Formula & Symmetry & Case & Method & Remark & Result \\
\hline
hexagonal Be2 Re1 & P63/mmc, No. 194 & structure optimized with r2SCAN & PBEsol + Boltzmann transport with a constant relaxation time & the same calculation in r2SCAN missed its lab check on Hall coefficients for a constant mean free path & ordinary weak-field Hall coefficient at 295 K (negative if electron-like) (field along a) 0.085 ×10⁻¹⁰ m³/C; ordinary weak-field Hall coefficient at 295 K (negative if electron-like) (field along c) -2.33 ×10⁻¹⁰ m³/C; ordinary weak-field Hall coefficient at 295 K (negative if electron-like) (averaged over directions) -0.719 ×10⁻¹⁰ m³/C \\
tetragonal Au3 Ge1 Sr1 & P4/nmm, No. 129 & structure optimized with r2SCAN & r²SCAN + Boltzmann transport with a constant mean free path & this method missed its lab check & ordinary weak-field Hall coefficient at 295 K (negative if electron-like) (field along a) -3.38 ×10⁻¹⁰ m³/C; ordinary weak-field Hall coefficient at 295 K (negative if electron-like) (field along c) -1.97 ×10⁻¹⁰ m³/C; ordinary weak-field Hall coefficient at 295 K (negative if electron-like) (averaged over directions) -2.91 ×10⁻¹⁰ m³/C \\
rock salt SnP & Fm-3m, No. 225 & structure optimized with r2SCAN & r²SCAN + Boltzmann transport with a constant mean free path & this method missed its lab check & ordinary weak-field Hall coefficient at 295 K (negative if electron-like) -2.37 ×10⁻¹⁰ m³/C \\
tetragonal Ge2 Ru2 Sr1 & I4/mmm, No. 139 & structure optimized with r2SCAN & HSE06 + Boltzmann transport with a constant mean free path & the same calculation in r2SCAN missed its lab check; the mean Hall coefficient's sign depends on the scattering that is assumed & ordinary weak-field Hall coefficient at 295 K (negative if electron-like) (field along a) -13.2 ×10⁻¹⁰ m³/C; ordinary weak-field Hall coefficient at 295 K (negative if electron-like) (field along c) 19.5 ×10⁻¹⁰ m³/C; ordinary weak-field Hall coefficient at 295 K (negative if electron-like) (averaged over directions) -2.31 ×10⁻¹⁰ m³/C \\
ZrNiAl-type ScRuSi & - & structure optimized with r2SCAN & r²SCAN with spin–orbit coupling + Boltzmann transport with a constant relaxation time & the same calculation in r2SCAN missed its lab check on Hall coefficients for a constant mean free path; the mean Hall coefficient's sign depends on the scattering that is assumed; so anisotropic that a polycrystal's value can lie far from the mean & ordinary weak-field Hall coefficient at 295 K (negative if electron-like) (field along a) 9.02 ×10⁻¹⁰ m³/C; ordinary weak-field Hall coefficient at 295 K (negative if electron-like) (field along c) 17.5 ×10⁻¹⁰ m³/C; ordinary weak-field Hall coefficient at 295 K (negative if electron-like) (averaged over directions) 11.8 ×10⁻¹⁰ m³/C \\
NbOsTe4 & Pmn21 & r2SCAN structure, axes a < b < c & LAK + Boltzmann transport with a constant relaxation time & the same calculation in r2SCAN missed its lab check on Hall coefficients for a constant mean free path; without dispersion, so weakly bound layers or chains may lie too far apart; so anisotropic that a polycrystal's value can lie far from the mean & ordinary weak-field Hall coefficient at 295 K (negative if electron-like) (field along a) 33.7 ×10⁻¹⁰ m³/C; ordinary weak-field Hall coefficient at 295 K (negative if electron-like) (field along b) 20.7 ×10⁻¹⁰ m³/C; ordinary weak-field Hall coefficient at 295 K (negative if electron-like) (field along c) 17.6 ×10⁻¹⁰ m³/C; ordinary weak-field Hall coefficient at 295 K (negative if electron-like) (averaged over directions) 24.0 ×10⁻¹⁰ m³/C \\
tetragonal Lu1 Zn12 & I4/mmm, No. 139 & structure optimized with r2SCAN & LAK + Boltzmann transport with a constant mean free path & the same calculation in r2SCAN missed its lab check; the mean Hall coefficient's sign depends on the scattering that is assumed & ordinary weak-field Hall coefficient at 295 K (negative if electron-like) (field along a) -0.864 ×10⁻¹⁰ m³/C; ordinary weak-field Hall coefficient at 295 K (negative if electron-like) (field along c) 4.24 ×10⁻¹⁰ m³/C; ordinary weak-field Hall coefficient at 295 K (negative if electron-like) (averaged over directions) 0.836 ×10⁻¹⁰ m³/C \\
rhombohedral Ir2 La3 & R-3, No. 148 & structure optimized with r2SCAN & PBEsol + Boltzmann transport with a constant relaxation time & the same calculation in r2SCAN missed its lab check on Hall coefficients for a constant mean free path; the structure isn't fully relaxed & ordinary weak-field Hall coefficient at 295 K (negative if electron-like) (field along a) -0.039 ×10⁻¹⁰ m³/C; ordinary weak-field Hall coefficient at 295 K (negative if electron-like) (field along c) -12.1 ×10⁻¹⁰ m³/C; ordinary weak-field Hall coefficient at 295 K (negative if electron-like) (averaged over directions) -4.07 ×10⁻¹⁰ m³/C \\
tetragonal Cu1 Hf2 Sb3 & P-4m2, No. 115 & structure optimized with r2SCAN & r²SCAN + Boltzmann transport with a constant relaxation time & this method missed its lab check on Hall coefficients for a constant mean free path; a component's sign depends on the scattering that is assumed; so anisotropic that a polycrystal's value can lie far from the mean & ordinary weak-field Hall coefficient at 295 K (negative if electron-like) (field along a) 2.08 ×10⁻¹⁰ m³/C; ordinary weak-field Hall coefficient at 295 K (negative if electron-like) (field along c) 1.78 ×10⁻¹⁰ m³/C; ordinary weak-field Hall coefficient at 295 K (negative if electron-like) (averaged over directions) 1.98 ×10⁻¹⁰ m³/C \\
cubic Cu4 Mg1 Y1 & F-43m, No. 216 & structure optimized with r2SCAN & PBEsol + Boltzmann transport with a constant relaxation time & the same calculation in r2SCAN missed its lab check on Hall coefficients for a constant mean free path & ordinary weak-field Hall coefficient at 295 K (negative if electron-like) -1.62 ×10⁻¹⁰ m³/C \\
orthorhombic Au5 In1 K3 & Imma, No. 74 & DFT-r2SCAN optimised structure, a_0 < c_0 < b_0 & PBEsol + Boltzmann transport with a constant relaxation time & the same calculation in r2SCAN missed its lab check on Hall coefficients for a constant mean free path & ordinary weak-field Hall coefficient at 295 K (negative if electron-like) (field along a) -14.1 ×10⁻¹⁰ m³/C; ordinary weak-field Hall coefficient at 295 K (negative if electron-like) (field along b) -11.8 ×10⁻¹⁰ m³/C; ordinary weak-field Hall coefficient at 295 K (negative if electron-like) (field along c) -1.36 ×10⁻¹⁰ m³/C; ordinary weak-field Hall coefficient at 295 K (negative if electron-like) (averaged over directions) -9.07 ×10⁻¹⁰ m³/C \\
tetragonal Ge2 Rh2 Sr1 & I4/mmm, No. 139 & structure optimized with r2SCAN & LAK + Boltzmann transport with a constant mean free path & the same calculation in r2SCAN missed its lab check; the mean Hall coefficient's sign depends on the scattering that is assumed & ordinary weak-field Hall coefficient at 295 K (negative if electron-like) (field along a) 2.92 ×10⁻¹⁰ m³/C; ordinary weak-field Hall coefficient at 295 K (negative if electron-like) (field along c) -9.97 ×10⁻¹⁰ m³/C; ordinary weak-field Hall coefficient at 295 K (negative if electron-like) (averaged over directions) -1.38 ×10⁻¹⁰ m³/C \\